Hf<sub>2</sub>ZrRh [P4/mmm, #123] was studied in RPA@r²SCAN, where its heat of formation equals -0.4 eV/atom.

Within PBEsol, PdAg [P-6m2, #187] is found to have a heat of formation of 0.0 eV/atom.

ordered Ga<sub>0.5</sub>In<sub>0.5</sub>S [R3m, #160] was studied in SCAN, where its heat of formation equals -0.5 eV/atom.

Within HSE06, Ru<sub>2</sub>TaNbN<sub>4</sub> [P3m1, #156] (remark: doubtful: it includes the strain energy of another functional's geometry) is found to have a heat of formation of -0.2 eV/atom.

Sr<sub>2</sub>CaLaIr [P4/mmm, #123] was studied in PET-MAD-S 1.6 (machine-learned potential), where its heat of formation equals -0.3 eV/atom.

YRhNi [Imma, #74] was studied in AM05 (remark: doubtful: it includes the strain energy of another functional's geometry), where its heat of formation equals -0.6 eV/atom.

HfPtNiGa [F-43m, #216] was studied in LDA (remark: doubtful: it includes the strain energy of another functional's geometry), where its heat of formation equals -0.7 eV/atom.

NbCu<sub>5</sub> [Cmmm, #65] was studied in PBEsol, where its heat of formation equals 0.1 eV/atom.

SrZnGa<sub>4</sub> [P6/mmm, #191] was studied in HSE06, where its heat of formation equals -0.2 eV/atom.

ordered InTe<sub>0.5</sub>Se<sub>0.5</sub> [P4mm, #99] was studied in r2SCAN, where its heat of formation equals -0.5 eV/atom.

Within optB88-vdW, Ta<sub>2</sub>VCu [P4<sub>2</sub>/mmc, #131] is found to have a heat of formation of 0.2 eV/atom.

Within MACE-MPA-0 (machine-learned potential), CoNiB<sub>2</sub> [Amm2, #38] is found to have a heat of formation of -0.3 eV/atom.